First-principles data

Q: What does Meep, on r²SCAN with the gap of HSE06 give for Ba6Ga2O3N4 (P-1)?
A: The polarization extinction ratio (PER) of the wire grid at 193 nm is 35.1 dB and the transmittance of the wire-grid polariser at a wavelength of 193 nm is 30 %.